Ti₃Ni₂Si₄ (C2/m) was studied in r²SCAN, where its volume-normalized absorption cross section of a small nanosphere in water (400–700 nm) equals 14 μm²/μm³ and its volume-normalized absorption cross section of a small nanosphere in water (700–1350 nm) equals 5.3 μm²/μm³.

Sr₂CrF₈ (C2/m) was studied in r2SCAN+U, where its electron density-of-states effective mass equals 13 mₑ, its Nc at 300 K equals 1.2e+21 per cm³, its energy offset of the next same-spin conduction band equals 2.69 eV, its energy separation to the opposite-spin conduction band minimum equals 1.64 eV, its effective mass of holes equals 14 mₑ and its DOS effective mass m*_DOS (holes) equals 9.9 mₑ.